Task: estimate the PBEsol ΔSCF on r2SCAN geometries result for the hydrogen-vacancy pair (H_i–V_O) in cubic yttrium sesquioxide (charge -1, atom: Y with 5 O at 2.25 to 2.36 Å and 1 H at 2.28 Å, 2.3 Å from the defect) (remark: such values missed their lab check, which had only other elements).
Answer: core-level Y 3d binding-energy shift (relative to the same site in the perfect crystal) -0.67 eV and core-level Y 3d binding-energy shift (relative to the mean over Y's sites in the perfect crystal) -0.59 eV

Q: What does r2SCAN ΔSCF on HSE06 geometries give for a Y atom (bonded to 6 O at 2.17 to 2.42 Å; 5.1 Å into the amorphous Y2O3 from the interface) in a stack of a-Y2O3/a-SiO2 stack (remark: atoms' shifts narrowly missed their lab check; one small model of the interface)?
A: The core-level Y 3d binding-energy shift (relative to the mean line inside the amorphous Y2O3) is 0.03 eV.

Task: estimate the r2SCAN ΔSCF result for the hydrogen-yttrium pair (H_i–Y_Zr) in ordered Hf0.5Zr0.5O2 in Pc (polar orthorhombic phase, Hf and Zr in alternate (001) planes, charge 0, atom: Y with 7 O at 2.15 to 2.41 Å and 1 H at 2.42 Å, part of the defect) (remark: such values missed their lab check, which had only other elements).
Answer: core-level Y 3d binding-energy shift (relative to Y on Hf's site at charge -1) 0.24 eV, initial-state part of the Y 3d shift (relative to Y on Hf's site at charge -1) 0.25 eV and final-state (screening) part of the Y 3d shift (relative to Y on Hf's site at charge -1) -0.01 eV